Within scalar-relativistic r2SCAN, an isolated pair of neutral Ru and Xe atoms (lowest electronic state found, the interaction energy over the bare nuclei's repulsion) (remark: not checked against measurements) is found to have a screening function χ at an internuclear separation of 0.8 Å of 0.0155, a screening function χ at an internuclear separation of 0.9 Å of 0.0111, a screening function χ at an internuclear separation of 1 Å of 0.00800, a screening function χ at an internuclear separation of 1.1 Å of 0.00574, a screening function χ at an internuclear separation of 1.2 Å of 0.00412 and a screening function χ at an internuclear separation of 1.3 Å of 0.00294.